First-principles data

crystal	space group	functional	bulk elastic modulus [GPa]
RhAuO2	P63/mmc	PBEsol	193
Tl2SBr5Cl	I4mm	LC-ωPBE	15
RuNi2Cu	P-6m2	MACE-MPA-0 (machine-learned potential)	185
Ga2In3P4As	Imm2	PBEsol	70
FeMnSi8	Cmmm	PBEsol	150
Sc6B2InSn	Fm-3m	PET-OMAD-S (machine-learned potential)	79
Y2Si3Al3	Pmmm	MACE-MPA-0 (machine-learned potential)	81
L12 PtCo3	-	HSEsol	152
Ag3Cu	P-6m2	PBEsol	125
BeLi2SnS4	I-4	PBEsol	46
Ag2Na2Cl3Br	P4/mmm	vdW-DF-cx	39
CdPbTeO6	P312	MACE-MPA-0 (machine-learned potential)	101
CuNiSrSi	P63mc	PBEsol	79
CdAu2Sn	Fm-3m	PET-OMat-S (machine-learned potential)	69
Ga6NP4As	P3m1	PBEsol	87
NbTaMg4N6	Cm	PET-MAD-S 1.6 (machine-learned potential)	118
Ge2Sn3S7Se3	P3m1	rVV10	37
ordered HgS0.4Se0.6	I-4m2	PBEsol	55
BeCsBr3	C2/m	PBEsol	10
Pd7Ca	Fm-3m	HSE06	136
Sn3Pd2	P-3m1	MACE-MPA-0 (machine-learned potential)	74
LaYRu2Si2	P4mm	PBEsol	92
HgCuAgGeS4	I-4	PBEsol	73
SnInAgTe4	I-4	PBEsol	28
GaAl3Zn2O8	R-3m	MACE-MPA-0 (machine-learned potential)	184
Ti4HfSc	P-6	PBEsol	103
Mg2Cd4Se3STe2	C2	SevenNet-l3i5 (machine-learned potential)	41
VSiC2	R3m	PET-MAD-S 1.6 (machine-learned potential)	222
CaS2	I4/mcm	LDA	68
In4Al2PSb5	P3m1	PBEsol	48
PtHfZr	P4/nmm	PET-OMat-S (machine-learned potential)	144
AlPtRhHf	I-4m2	PET-OMat-S (machine-learned potential)	183